Computed values

Task: estimate the SevenNet-0 (machine-learned potential) result for Nb3AsP2 (space group Cm, No. 8) (ordered Cm structure with 50% unlike-atom pairs).
Answer: energy relative to the Cm order with 42% unlike pairs 3.103 meV/atom